Simulation summary

r2SCAN + Landauer transport run on Mo substituting for Al at the Σ5 (310)[001] symmetric tilt grain boundary in CsCl-type NiAl, 3.86 solute atoms per nm² (remark: this method missed its lab check on pure metals' clean boundaries; may not be converged) finished: ΔRA relative to the clean boundary = 0.492 fΩ m², area-specific resistance = 1.07 fΩ m², mean electron reflection probability = 51.6 %, Landauer conductance per unit cross-sectional area = 0.4838 ×10¹⁵ S/m²
LAK + Landauer transport run on S at the Σ5 (310)[001] symmetric tilt grain boundary in fcc Cu, substituting for Cu, 2.47 solute atoms per nm² (remark: the same calculation in r2SCAN missed its lab check on pure metals' clean boundaries) finished: ΔRA relative to the clean boundary = 0.317 fΩ m², area-specific resistance = 0.474 fΩ m², mean electron reflection probability = 35.1 %, Landauer conductance per unit cross-sectional area = 0.7409 ×10¹⁵ S/m²
LAK + Landauer transport run on S solute at the Σ5(001) twist GB in bcc Mo, interstitial, 1.01 solute atoms/nm² (remark: the same calculation in r2SCAN missed its lab check on pure metals' clean boundaries; may not be converged) finished: ΔRA relative to the clean boundary = 0.090 fΩ m², area-specific resistance = 1.28 fΩ m², mean electron reflection probability = 60.5 %, Landauer conductance per unit cross-sectional area = 0.4723 ×10¹⁵ S/m²
PBEsol + Landauer transport run on CsCl-type RuAl Σ3 (111)[1-10] symmetric tilt boundary with P replacing Al, 3.24 solutes per nm² of boundary (remark: the same calculation in r2SCAN missed its lab check on pure metals' clean boundaries; may not be converged) finished: ΔRA relative to the clean boundary = -0.040 fΩ m², area-specific resistance = 1.46 fΩ m², mean electron reflection probability = 66.8 %, Landauer conductance per unit cross-sectional area = 0.4593 ×10¹⁵ S/m²
r2SCAN + Landauer transport run on Si impurity at the hcp Ru (11-21)[1-100] symmetric tilt GB, replacing Ru, 4.77 solute atoms per nm² (remark: this method missed its lab check on pure metals' clean boundaries; the solute changed the boundary's structure; may not be converged) finished: ΔRA relative to the clean boundary = 0.301 fΩ m², area-specific resistance = 0.697 fΩ m², mean electron reflection probability = 52.3 %, Landauer conductance per unit cross-sectional area = 0.7506 ×10¹⁵ S/m²